First-principles data

r²SCAN with HSE06 band edges run on luzonite Ga3AlAs4 (P-43m), Re on Al's site, an ordered alloy (remark: spin-orbit coupling matters here, and is left out; less sure for a partly filled d or f shell) finished: charge-state transition level (+/0) referenced to the VBM = 0.40 eV, charge-state transition level (+/0) under the CBM = 1.27 eV
r²SCAN+rVV10 run on TiN(100) (clean surface), N atom (in C6H14N; bonded to 2 C, and to Ti of the surface) of the adsorbed product of the step SiH3(NiPr2) → SiH3* + NiPr2*, adsorption density 0.86 nm⁻² (remark: the product may have lower forms) finished: length of the N–C bond = 1.47 Å, N–Ti bond length to the surface = 1.95 Å, height along the surface normal, measured from the adsorbate-free slab's topmost heavy atom = 2.2 Å
r²SCAN+rVV10 run on β-Si3N4(0001) with 6.0 F and 6.0 NH per nm², etch step (*N)SiF3 + CH3F(g) → *N(CH3) + SiF4(g) (CH3F breaking the last Si-N back bond; once the site has reacted with 2 HF), 1.50 nm² cell (remark: charges from the smooth valence density) finished: AIM atomic charge of the reacting Si at the TS geometry = 3.26 e, AIM atomic charge of the reacting N at the TS geometry = -2.07 e, AIM atomic charge of the reacting C at the TS geometry = 0.09 e, AIM atomic charge of the reacting F at the TS geometry = -0.77 e
r²SCAN molecular dynamics run on monoclinic HfO₂(-111), OH-terminated with 2.3 terminal and 2.3 bridging groups per nm², where F substitutes for OH at 3.1 per nm², recoil ejection of F from the surface, 8.337 eV primary knock-on atom F, 1.11 Å deeper than the outermost atom, 2 F–Hf bonds to the slab, directed along the normal toward vacuum, 1.31 nm² cell, 0 K, one simulation (remark: the fragment may still share charge with the slab where its flight was stopped) finished: backward pull on the F atom 59.38 fs into the trajectory = 0.41 eV/Å
HSE06 on r²SCAN geometries run on amorphous In-Ga-Zn oxide (In:Ga:Zn = 3:2:1), Ga atom (bonded to 4 O at 1.82 to 1.85 Å), defect-free, quenched sample 6 (remark: such values missed their lab check; a learned potential made the glass) finished: ⁷¹Ga quadrupole coupling constant (C_Q) = 16.5 MHz
r²SCAN+rVV10 run on Pca2₁ Hf₀.₅Zr₀.₅O₂, (011) epitaxial film, biaxial strain of -2%, alloy modelled by one Hf₁₆Zr₁₆O₆₄ SQS, spatially uniform switching by oxygen transit through the metal planes, via Pbcm finished: mean anion–cation relative displacement = 0.666 Å, Z* of an anion averaged over its travel = -2.01 e
HSE06 ΔSCF on r²SCAN+rVV10 geometries run on amorphous SiO2 with 4.1 OH per nm², N atom (in C6H18N3Sn; bonded to 2 C and Sn; one of 3 alike) of the adsorbed product of the step O-H* + Sn(NMe2)4 → O-Sn(NMe2)3* + HNMe2, coverage 0.69 per nm² (remark: not checked against measurements; one small patch, and a learned potential made the glass; the surface is metastable, as it has a lower form; the product may have lower forms) finished: N 1s binding energy shift with respect to N bound to 2 C and one Sn in gas-phase TDMASn = 0.59 eV
r²SCAN+rVV10//rev-vdW-DF2 run on the reaction Ru(dmbd)(CO)3* → Ru(dmbd)(CO)2* + CO* on Ru(10-15) precovered with 1.2 dmbd per nm², 1.69 nm² cell, dmbd: 2,3-dimethylbutadiene (remark: the same calculation in rev-vdW-DF2 missed its lab check on clean surfaces' barriers; the clean surface was searched harder than the layer; only an estimate, as no saddle converged; it binds differently on the clean surface) finished: coverage-induced shift of the transition-state energy from its clean-surface value, both relative to the gas phase = 1.13 eV
HSE06 ΔSCF on r²SCAN+rVV10 geometries run on bare diamond(100), with symmetric dimers (2×1), surface C atom (bonded to 3 C, and to O of the adsorbate; 0.1 Å above the adsorbate-free surface's top heavy atom) beside intact adsorbed acetylacetone (enol), coverage 0.99 per nm² (remark: at best metastable, as a reacted form is lower) finished: C 1s core-level binding energy (CLBE, from the surface's pre-adsorption vacuum level, aligned to one measured peak) = 291.95 eV, XPS chemical shift of C 1s from the substrate component = 0.95 eV
RPBE ΔSCF on r²SCAN+rVV10 geometries run on bare CoSi2(111), ending in a Si-Co-Si trilayer, C atom (bonded to H and 2 C; one of 4 alike) of intact adsorbed benzotriazole, coverage 0.91 per nm² (remark: its lab check passed, but had no case like this) finished: C 1s BE (vs. E_F, one-point calibration to experiment) = 284.55 eV
r²SCAN+rVV10 run on GaN(0001) with its top Ga layer fully capped by OH and H₂O in a 3:1 ratio, surface O atom (bonded to H and Ga; accepting an H bond from O, donating an H bond to Cl; 0.1 Å below the adsorbate-free surface's top heavy atom) beside the adsorbed product of the step O-H* + Si2Cl6 → O-Si(SiCl3)Cl2* + HCl (SiCl3 = trichlorosilyl), adsorption density 0.95 nm⁻² (remark: the slab has an unscreened polarization field; the surface is metastable, as it has a lower form; the product may have lower forms) finished: length of the O–H bond = 0.96 Å, length of the O–Ga bond = 1.84 Å, H···A contact length of the donated hydrogen bond (A = Cl) = 2.38 Å, d(H···A) of the H-bond accepted from O = 1.68 Å
r²SCAN + transition-state theory with a kT/h prefactor run on O vacancy near the interface between monoclinic HfO₂(001) and amorphous SiO₂, HfO₂ on top, 0.5 Å into the monoclinic HfO2 from interface 2, total charge +2, reaction: H in the O vacancy + H on a nearby anion → the vacancy + H2 (remark: one path at one site in one model; an end point may not be fully relaxed; more than one step, with one saddle converged; the path dips below its start; not checked against measurements) finished: log10(k_f/s⁻¹) with zero-point energy correction at 125 °C = 8.7, log10(k_f/s⁻¹) with zero-point energy correction at 400 °C = 10.7